{"formula": "ordered Si0.5Ge1.5C3", "sg": "Cm", "xc": "DFT-r2SCAN", "volume [Å³/atom]": 10.5}
{"formula": "Al2Zn2FeMn3", "sg": "Fmmm", "xc": "DFT-PBEsol", "volume [Å³/atom]": 12.6}
{"formula": "Zn8Pt2Mn", "sg": "Immm", "xc": "r2SCAN+rVV10", "remark": "not the ground state", "volume [Å³/atom]": 14.3}
{"formula": "PtIr2", "sg": "P-3m1", "xc": "DFT-PBEsol", "volume [Å³/atom]": 14.4}